Calculated properties

Compound	Space group	System	Method	Remark	Result
clean Ru(0001)	-	surface Ru atom (bonded to H and 9 Ru, and to C of the adsorbate; 0.2 Å above the adsorbate-free surface's top heavy atom) beside the adsorbed product of the step C5H5* → C5H4* + H* (earlier: Cp is adsorbed alone), at a coverage of 0.99/nm²	r2SCAN+rVV10	the product may have lower forms	bond distance R(Ru–H) 1.82 Å; d$_{min}$(Ru–Ru) 2.70 Å; Ru-Ru bond length (max) 2.75 Å; length of the Ru-C bond to the adsorbed species 2.11 Å
zinc-blende AlAs	F$\bar{4}$3m	Ge dopant on an Al site, [defect] = 1×10²⁰ cm⁻³, q = +1, ignoring scattering from mobile carriers	HSE06 (partly with r2SCAN force constants) + T-matrix and Boltzmann transport	the same calculation in r2SCAN missed its lab check on dopants that give free carriers; the defect's scattering is probably a little low	mean phonon scattering rate at 0.5 THz due solely to defect-induced IFC changes 0.0011 ns⁻¹; mean phonon scattering rate at 1 THz due solely to defect-induced IFC changes 0.025 ns⁻¹; mean phonon scattering rate at 1.5 THz due solely to defect-induced IFC changes 0.17 ns⁻¹; mean phonon scattering rate at 2 THz due solely to defect-induced IFC changes 1.0 ns⁻¹; mean phonon scattering rate at 3 THz due solely to defect-induced IFC changes 13 ns⁻¹; mean phonon scattering rate at 4 THz due solely to defect-induced IFC changes 9.5 ns⁻¹
interstitial H at the coincidence interface of C54 TiSi2(001) with Ta-terminated WC-type TaN(0001)	-	one solute atom per 1.38 nm², matched at 7:19 surface cells, rotated by 4.2°, TaN strained by -1.2% and -1.8%, with a the shortest axis and c the longest	PBEsol	the same calculation in r2SCAN missed its lab check; an idealized interface, with no sites tried inside the TaN; the conductor would break within itself first	Rice-Wang embrittlement energy per solute atom, signed negative for embrittlers and positive for cohesion enhancers, solute ending up on the TaN fracture surface -1.13 eV
hydroxylated monoclinic HfO2(-111), with 2.3 terminal OH and 2.3 bridging OH per nm²	-	surface O atom (bonded to Hf, and to Hf of the adsorbate; level with the adsorbate-free surface's top heavy atom) beside the adsorbed product of the step O-H* + O-Hf(OMe)3* → (O)2Hf(OMe)2* + MeOH (earlier: Hf(OMe)4 monomer binds at O-H and loses OMe as MeOH), coverage 0.76 per nm²	r2SCAN ΔSCF on r2SCAN+rVV10 geometries	its lab check passed, but had no case like this; the product may have lower forms	O 1s core ionization energy (relative to the vacuum level of the surface with no adsorbate, calibrated using one experimental peak) 534.54 eV; O 1s binding energy shift relative to the substrate peak -0.67 eV; initial-state contribution to the substrate-referenced oxygen 1s binding-energy shift -0.78 eV; final-state (screening) contribution to the O 1s binding energy shift from the substrate line 0.11 eV
dried a-SiO$_2$ with strained, exposed Si atoms and 1.4 free OH groups per nm²	-	surface Si atom (bonded to 3 O, and to F of the adsorbate; 1.7 Å below the adsorbate-free surface's top heavy atom) beside reacted NF3 (split into FNO (with O from the slab, with no bond to the surface) and 2 × F (on Si)), at a coverage of 0.69/nm²	PBEsol ΔSCF on r2SCAN+rVV10 geometries	its lab check passed, but had no case like this; one small patch, and a learned potential made the glass; the surface is metastable, as it has a lower form; other products may be lower	Si 2p3/2 core ionization energy (relative to the vacuum level of the surface with no adsorbate, calibrated using one experimental peak) 109.21 eV; Si 2p3/2 binding energy shift relative to the substrate peak 0.64 eV
molybdenite (MoS$_2$)	P6$_3$/mmc	Be dopant on a Mo site	r2SCAN+rVV10 with HSE06 band edges	-	zero-phonon line for hole capture in charge state -2 1.01 eV; lattice relaxation energy for hole capture by the -2 charge state 0.06 eV; spectral width of the emission at T = 300 K (h⁺ capture, initial q = -2) 0.13 eV
atomic O adsorbed on bare Al(111)	-	coverage 0.91 per nm²	r2SCAN+rVV10	this method missed its lab check	adsorption energy, defined as E(adsorbate/surface) − E(surface) − E(free adsorbate) -7.48 eV; energy of adsorption from half an isolated O$_2$ molecule -4.65 eV
defect complex of an oxygen vacancy and an added hydrogen atom near the a-HfO$_2$/a-InGaZn$_4$O$_7$ heterointerface	-	d$_{int}$ = 0.6 Å (in a-InGaZn$_4$O$_7$, from interface #1)	TASK	one site in one model; one charge is only metastable; the passivant doesn't stay bonded at the defect; a nearby site is lower; a lower state of another sort isn't counted; includes a wider rearrangement of the stack; its depth differs with its charge; the same calculation in HSE06 missed its lab check	Fermi level above the amorphous InGaZn$_4$O$_7$ VBM at which charge states +3 and +2 have equal formation energy 3.84 eV